Calculated properties

α-cristobalite SiO2(101) slab with single (Q3) silanols at a coverage of 4.9 nm⁻², C atom (in C8H13HfO; bonded to H, 2 C and Hf; one of 4 alike) of the adsorbed product of the step O-H* + Hf(MeCp)2Me(OMe) → O-Hf(MeCp)Me(OMe)* + MeCpH, coverage = 0.61/nm2
functional: PBEsol ΔSCF on r²SCAN+rVV10 geometries
remark: not checked against measurements; the product may have lower forms
core-level C 1s binding-energy shift (relative to C bonded to H, 2 C and Hf in gaseous Hf(MeCp)2Me(OMe), 1.42, 1.42 and 2.50 Å from its heavy neighbours): 0.24 eV

bare m-HfO2(001) surface, C atom (bonded to 2 O and C, and to O of the surface) of intact adsorbed acetic acid, coverage = 0.95/nm2
functional: r²SCAN ΔSCF on r²SCAN+rVV10 geometries
remark: not checked against measurements; the surface is metastable, as it has a lower form; at best metastable, as a reacted form is lower; a bond of the surface opens
core-level C 1s binding-energy shift (relative to C bonded to 2 O and C in gaseous AcOH): -0.09 eV
initial-state part of the C 1s shift (relative to C bonded to 2 O and C in gaseous AcOH): 1.96 eV
final-state (screening) part of the C 1s shift (relative to C bonded to 2 O and C in gaseous AcOH): -2.05 eV

O(2×2)/Ru(0001) surface with hcp-site O at 1/4 ML coverage, C atom (bonded to 2 H and 2 C; one of 2 alike) of intact adsorbed BuNH2, coverage = 0.99/nm2
functional: RPBE ΔSCF on r²SCAN+rVV10 geometries
remark: not checked against measurements; the hole is probably overscreened in this small cell
core-level C 1s binding-energy shift (relative to C bonded to 2 H and 2 C in gaseous BuNH2, 1.52 and 1.52 Å from its heavy neighbours, after adding the adsorbate-free surface's work function): -0.54 eV

amorphous Al2O3 surface with OH at an areal density of 7.2 nm⁻², C atom (bonded to H, 2 C and Co; one of 5 alike) of intact adsorbed CoCp(CO)2, coverage = 0.90/nm2
functional: r²SCAN ΔSCF on r²SCAN+rVV10 geometries
remark: not checked against measurements; one small patch, and a learned potential made the glass; the surface is metastable, as it has a lower form
core-level C 1s binding-energy shift (relative to C bonded to H, 2 C and Co in gaseous CoCp(CO)2): -0.23 eV
initial-state part of the C 1s shift (relative to C bonded to H, 2 C and Co in gaseous CoCp(CO)2): 0.50 eV
final-state (screening) part of the C 1s shift (relative to C bonded to H, 2 C and Co in gaseous CoCp(CO)2): -0.73 eV

Mo(110)-(2×1)-O (θ = 1/2, 3-fold hollow sites), C atom (in C3H9Si; bonded to 3 H and Si; one of 3 alike) of reacted SiMe3Cl (split into C3H9Si (on O) and Cl (on Mo)), coverage = 0.89/nm2
functional: PBEsol ΔSCF on r²SCAN+rVV10 geometries
remark: not checked against measurements; other products may be lower
core-level C 1s binding-energy shift (relative to C bonded to 3 H and Si in gaseous SiMe3Cl, after adding the adsorbate-free surface's work function): -1.01 eV

Si(100)-(2×1), with one NH2 and one H on each dimer, and every NH2 on the same side of the row, C atom (bonded to 3 H and Al; one of 2 alike) of intact adsorbed AlMe2Cl, coverage 0.85 per nm²
functional: PBEsol ΔSCF on r²SCAN+rVV10 geometries
remark: not checked against measurements
core-level C 1s binding-energy shift (relative to C bonded to 3 H and Al in gaseous AlMe2Cl): -2.32 eV

Ir(111), with a quarter layer of O in fcc hollows (2×2), C atom (in C2H5; bonded to 2 H and C, and to O of the surface) of reacted GaEt3 (split into C2H5Ga (on Ir and O), C2H5 (on O) and C2H5 (on Ir)), coverage 0.98 per nm²
functional: PBEsol ΔSCF on r²SCAN+rVV10 geometries
remark: not checked against measurements; other products may be lower
core-level C 1s binding-energy shift (relative to C bonded to 2 H, C and Ga in gaseous GaEt3, after adding the adsorbate-free surface's work function): 1.50 eV

bare W(110), C atom (in CH3In; bonded to 3 H and In) of reacted InMe3 (split into CH3In (on W) and 2 × CH3 (on W)), coverage 0.88 per nm²
functional: RPBE ΔSCF on r²SCAN+rVV10 geometries
remark: not checked against measurements; other products may be lower; a charge-transfer final state, so the main line may lie higher
core-level C 1s binding-energy shift (relative to C bonded to 3 H and In in gaseous InMe3, after adding the adsorbate-free surface's work function): -0.96 eV